Simulation summary

At the GGA-PBE level, L12 Nb3Si (remark: doubtful) shows a density of states within about 0.2 eV of the Fermi level of 0.957 states/eV per atom. At the SCAN level, Ta3NbCN3 [Cm] (at p = 6 GPa) shows a density of states within about 0.2 eV of the Fermi level of 0.277 states/eV per atom. According to GGA-PBEsol, AgTe2Se [I4/mmm] (-3% uniaxial strain along [001]) has a density of states within about 0.2 eV of the Fermi level of 0.492 states/eV per atom, a mean Fermi velocity of 7.383 10⁵ m/s and a uniaxial stress, positive in tension of -2.324 GPa. At the LDA level, CoSnS3 [R3c] (spins ferromagnetic) (remark: doubtful) shows a density of states within about 0.2 eV of the Fermi level of 0.557 states/eV per atom.